Na₂Bi₃Te₆(0001) surface (space group R3̄m) was studied in r2SCAN, where its work function equals 5.75 eV.
PtGa(112̄0) surface (space group P6₃/mmc) was studied in r2SCAN, where its work function equals 4.57 eV.
Within r²SCAN+rVV10, CsPd₂P₂(103) surface (space group I4/mmm) is found to have a work function of 3.89 eV.
The (110) surface of antiperovskite La3InN (space group Pm-3m) was studied in PBE, where its work function equals 2.23 eV.
The (010) surface of BaLaPt (space group Cmcm) was studied in PBE, where its work function equals 2.23 eV.
Within r²SCAN+rVV10, ScPSe(001) surface (space group P4/nmm) is found to have a work function of 6.15 eV.
Within r²SCAN+rVV10, the (110) surface of ScTiRu2 (space group Fm-3m) is found to have a work function of 4.29 eV.
HfBe₂(112̄2) surface (space group P6/mmm) was studied in r2SCAN, where its work function equals 4.00 eV.
Within r2SCAN, Er₃Pt₂(001) surface (space group C2/m) is found to have a work function of 3.44 eV.
Within r2SCAN, BaTaO₃(100) surface (space group Pm3̄m) is found to have a work function of 1.91 eV.
Within PBE, Ba₃Al₂Si₂(010) surface (space group Immm) is found to have a work function of 1.78 eV.
cubic CaAuBi(110) surface was studied in PBE, where its work function equals 3.53 eV.
Within PBE, the (10-10) surface of CsPt (space group P63/mmc) is found to have a work function of 1.56 eV.
Within PBE, the (111) surface of La3Y (space group Pm-3m) is found to have a work function of 3.17 eV.
CuPtSbS₂(010) surface (space group Cmc2₁) was studied in r2SCAN, where its work function equals 4.92 eV.
The (110) surface of AcRu4B4 (space group P42/n) (another cut) was studied in r2SCAN, where its work function equals 2.89 eV.